Computed values

amorphous SiO2 with 4.1 Si-CH3 per nm², one impact of a neutral 25 eV Ar atom, incident along the normal, aimed at a point 0.1 Å from the highest Si atom, on a line that passes 1.28 Å from H 1.7 Å above the top and 1.40 Å from C 0.8 Å above the top, slab at 0 K, depths below the host's highest atom, negative above it by r2SCAN molecular dynamics (remark: the total energy wasn't well conserved; one trajectory, not a mean; a learned potential made the glass) → kinetic energy of the impinging particle at a simulation time of 1.2 fs 25.01 eV, kinetic energy of the impinging particle at a simulation time of 7.1 fs 24.94 eV, kinetic energy of the impinging particle at a simulation time of 13 fs 24.37 eV, kinetic energy of the impinging particle at a simulation time of 19.1 fs 22.29 eV, kinetic energy of the impinging particle at a simulation time of 25.5 fs 18.36 eV, kinetic energy of the impinging particle at a simulation time of 34.3 fs 7.98 eV
amorphous InGaZnO4 of low density (5.24 g/cm³), In atom (with a share of the trapped electrons; neighbours O at 2.13, 2.14 and 2.15 Å; nearest metal Ga at 2.64 Å; 2.62 Å from the defect) at interstitial H (charge -1; as a hydroxyl; nearest metals Zn at 2.5 Å, Ga at 2.5 Å, In at 2.6 Å, In at 2.7 Å and Zn at 3.0 Å) by HSE06 on r2SCAN geometries (remark: such values missed their lab check, which had only other elements; a learned potential made the glass; metals trap two of the electrons, and in HSE06 such forms are almost never as stable as charge +1; includes a lasting rearrangement of the glass; the sign means little, as η is near 1) → ¹¹⁵In NMR quadrupolar coupling parameter C_Q 272 MHz, quadrupole asymmetry parameter η 0.95
clean Si0.75Ge0.25(001)-2×1, band of the antisymmetric Si-Cl stretch of Cl bonded to Si (one mode per cell) at the reacting site after the step SiH2Cl2(g) → SiHCl2* + H* (at the two atoms of one dimer (bare Si and bare Si)), 2.4 nm² supercell by DFT (PBEsol) (remark: the product may have lower forms) → mean bond distance of the stretching bonds 2.059 angstrom
a free-standing (010) film of 6 cation layers cut from monoclinic (P21/c) HfO2, 1×2 cell, bare by HSE06 on r2SCAN+rVV10 geometries (remark: not checked against measurements; the k-mesh can miss a band edge) → χ (bulk CBM, two-surface average) 3.37 eV
gaseous TiPhCl3, name: trichloro(phenyl)titanium by ωB97X-D3(BJ) → Hirshfeld charge of the titanium atom 0.43 e, Hirshfeld charge on the phenyl ligand -0.01 e, Hirshfeld partial charge on each chlorine atom -0.13 e
a-InGaZnO (In:Ga:Zn = 3:1:1), O atom (bonded to 3 In; 3.92 Å from the defect) at an O vacancy holding one H (charge +1; as H on metal; the missing O was bonded to 2 In and 1 Ga; nearest metals Ga at 1.6 Å, In at 2.2 Å, In at 2.6 Å, In at 3.2 Å and In at 3.6 Å) by LAK on r2SCAN geometries (remark: such values missed their lab check; a learned potential made the glass) → NQCC C_Q for ¹⁷O -2.07 MHz
gas-phase reaction TaF5(C2H4) → TaF5 + C2H4 by r2SCAN-D4//PBE0-D3(BJ) (remark: not checked against measurements) → bond strength as the dissociation enthalpy at T = 298 K 39.2 kJ/mol
rutile tin dioxide, magnesium-for-tin substitution (Mg_Sn), ground-state structure at each charge state q by HSEsol (remark: not checked against measurements) → relaxation volume at charge -1, Fermi level at the top of the valence band 1.6 Å3, relaxation volume in charge state -1 with the Fermi level at the conduction band minimum -6.9 Å3
layered hexagonal phase of AlN containing magnesium at 4.17% and tantalum at 2.08% of the cation sites, constrained to stay flat, cell and ions relaxed to zero stress, single Al45Mg2TaN48 SQS cell by r2SCAN+rVV10 → Al effective coordination number 4.7, average bond length of Al 1.947 angstrom, Mg effective coordination number 4.9, average bond length of Mg 2.066 angstrom, Ta effective coordination number 4.8, average bond length of Ta 1.990 angstrom
gas-phase reaction InCl2(O2CH) → InCl2 + O2CH by a collision-limit estimate on PBE0-D3(BJ) (remark: not checked against measurements) → log10(k∞,max/s⁻¹) at 200 °C -21.0, log10(k∞,max/s⁻¹) at 300 °C -13.9, log10(k∞,max/s⁻¹) at 400 °C -8.9
bixbyite indium oxide, copper-for-indium substitution (Cu_In), In site with 6 O ligands, mean bond length 2.18 Å, net spin moment 2 μB when the charge is 0 and 1 μB when it is -1, metastable geometry at charge -1 by HISS (remark: the host also self-traps holes; such values missed their lab check) → emission bandwidth at 0 K for hole capture by a center of charge -1 0.45 eV
beta-Si3N4 (P63/m), interstitial C, net spin 1 μB at charge -3 and 0 μB at charge -4, in a metastable form at charge -3 by DFT (r2SCAN) (remark: one charge is never the lowest (negative U); the same atoms are lower as another defect; an unsure charge correction; from an extrapolated curve; such barriers missed their lab check, and real ones can be far lower) → classical thermal barrier for hole capture from the 1D configuration-coordinate model, starting charge state -4 1.87 eV